compound  symmetry  method  result
Ba2ErPuO6  C2/m, #12  r²SCAN  density of states effective mass for electrons 33 m_0; Nc at 300 K 4.8e+21 cm⁻³; gap to the next-higher conduction band in the same spin channel 0.39 eV; effective mass of a hole (m*h) 8.2 m_0; hole DOS effective mass 9.2 m_0; effective density of states in the valence band at 300 K 7e+20 cm⁻³
Re4O9Cl8  P-1, #2  r2SCAN+rVV10  density of states effective mass for electrons 12 m_0; Nc at 300 K 1e+21 cm⁻³; energy difference between the first and second conduction bands 0.08 eV; hole DOS effective mass 22 m_0; effective density of states in the valence band at 300 K 2.5e+21 cm⁻³; splitting of the top two valence bands 1.28 eV
KSc5S8  C2/m  r²SCAN  density of states effective mass for electrons 3.1 m_0; Nc at 300 K 1.3e+20 cm⁻³; energy difference between the first and second conduction bands 0.23 eV; effective mass of a hole (m*h) 0.77 m_0; hole DOS effective mass 1.1 m_0; effective density of states in the valence band at 300 K 2.9e+19 cm⁻³
ordered Na0.5Li0.5TiO2  P1, #1  r2SCAN+U  density of states effective mass for electrons 1.7 m_0; Nc at 300 K 5.5e+19 cm⁻³; gap to the next-higher conduction band in the same spin channel 0.60 eV; effective mass of a hole (m*h) 10 m_0; hole DOS effective mass 9.3 m_0; effective density of states in the valence band at 300 K 7.1e+20 cm⁻³